Simulation summary

We ran PET-OMat-S (machine-learned potential) on tetragonal PtS (remark: without LO-TO splitting) and found that its highest optical phonon frequency at Γ is 451 cm⁻¹. When CdSnO$_3$ [C2/m] is calculated with r2SCAN+rVV10, the average volume per atom is 13.4 Å³/atom. When SrMg$_2$P$_2$ [P$\bar{3}$m1] (under uniaxial strain of +2.4% in the [0001] direction) is calculated with r2SCAN, the energy difference ΔE with respect to the unstrained lattice is 4.000 meV/atom and the stress along the uniaxial loading direction (positive for tension) is 2.345 GPa. When Zr2WN3 [P-3m1] is calculated with PBEsol, the average DOS within approximately ±0.2 eV of the Fermi level is 0.436 states/eV per atom, the Hill shear modulus is 132.3 GPa, the modulus of elasticity (Hill average) is 346.8 GPa, the second-order elastic constant C$_{11}$ is 455.4 GPa, the second-order elastic constant C$_{12}$ is 193.4 GPa and the second-order elastic constant C$_{13}$ is 256.2 GPa. When Rh$_3$Pt$_6$Zn$_2$Cd [C2/m] is calculated with r2SCAN, the average DOS within approximately ±0.4 eV of the Fermi level is 0.737 states/eV per atom, the maximum phonon frequency at Γ (simulation cell) is 217.4 cm⁻¹ and the mixing energy relative to RhPt$_2$Zn and RhPt$_2$Cd in the Cmmm structure is 5.790 meV/atom. We ran PBEsol on RaMgPH [P3m1] (+1% equibiaxial strain in (0001), other strain components zero) and found that its energy difference ΔE with respect to the unstrained lattice is 1.776 meV/atom and its mean in-plane stress (negative in compression) is 1.345 GPa. When LiInS2 [P-4m2] is calculated with LDA, the second-order elastic constant C$_{13}$ is 36.60 GPa, the second-order elastic constant C$_{33}$ is 51.69 GPa, the second-order elastic constant C$_{44}$ is 22.84 GPa, the Voigt-Reuss-Hill Poisson ratio ν$_{VRH}$ is 0.328, the longitudinal sound speed in the polycrystalline material is 4.417 km s⁻¹ and the transverse acoustic velocity v$_T$ in polycrystalline form is 2.236 km s⁻¹. We ran B3LYP on Ag$_2$ZnSiS$_2$Te$_2$ [C2] and found that its θ$_D$ from the mean sound velocity is 214.1 K. When Hf4CN3 [Pmmm] is calculated with r2SCAN+SOC, the average DOS within approximately ±0.2 eV of the Fermi level is 0.277 states/eV per atom. We ran HSE06 on HfNb$_2$V$_3$N$_6$ [P312] (remark: doubtful) and found that its calculated E$_{gap}$ is 0.00 eV. When δ-AuSn [P6$_3$/mmc] ((0001) in-plane biaxial strain of -1.2%) is calculated with HSE06, the minimum optical phonon frequency ω$_{min}$ at the Γ point (imaginary modes negative) is 56.95 cm⁻¹. We ran r2SCAN on GaInAsSb [Pmm2] and found that its compression modulus is 54 GPa.